Calculated properties

Calculations on cleavage through a sheet of Pd on Ta sites in the (10-10) plane of TaN [P-6m2] (WC-type structure, 2.95 Pd per nm² or 1 per 4 primitive cells of the plane, neutral cell, cut between atomic planes 1.70 Å apart, with N outermost on one side and Ta on the other) with PBEsol on rescaled r2SCAN geometries (remark: not checked against measurements; may be of another magnetic state) yield a rigid ΔW_sep per Pd atom (doped minus pure crystal) of -3.90 eV, a rigid-block cohesive strength estimated at the separation of maximum traction in r2SCAN of 43.7 GPa and a relative change in cohesive strength vs. the pure crystal (estimated at the r2SCAN peak-stress separation) of -30.5 %.